We ran DFT-r2SCAN on tetragonal FePt<sub>3</sub> (100) (I4/mmm) (t<sub>film</sub> = 5.8 Å) and found that its mean distance to the nearest neighbour is 2.677 Å, its distance between the film's outermost nuclei is 3.901 Å and its shortest distance between two atoms is 2.649 Å.

We ran DFT-HSE06 on orthorhombic Rb<sub>2</sub>PdBrCl<sub>2</sub>I (Amm2) and found that its calculated band gap is 2.4 eV.

When Pb substituting for Mo in Mo2C (P-31m) (1 in 18) is calculated with DFT-HSE06, the substitution energy is 4.3 eV.

When tetragonal Zr<sub>2</sub>TiSi<sub>2</sub> (100) (P4/mbm) (t<sub>film</sub> = 10.2 Å) is calculated with HISS, the work function is 3.4 eV.

We ran DFT-PBEsol on As incorporated on the Te sublattice (As<sub>Te</sub>) in orthorhombic Hg<sub>3</sub>Se<sub>2</sub>Te (Pmm2) (1 in every 4 substituted) and found that its substitution energy is 0.9 eV.

When Zn incorporated on the Mg sublattice (Zn<sub>Mg</sub>) in tetragonal Mg<sub>2</sub>TaPd<sub>9</sub> (P4/mmm) (1 in every 8 substituted) is calculated with DFT-HSE06, the density of states within about 0.4 eV of the Fermi level is 0.431 states/eV per atom.

We ran DFT-PBEsol on a neutral Si-on-Au antisite (site 1 of 3) in Sr2Au4ZnSi3 (P-4m2) (30-atom cell) and found that its density of states within about 0.4 eV of the Fermi level is 0.379 states/eV per atom.

We ran HISS on tetragonal Nb<sub>4</sub>Mo (101) (I4/m) (t<sub>film</sub> = 8.8 Å) and found that its density of states within about 0.2 eV of the Fermi level is 0.748 states/eV per atom.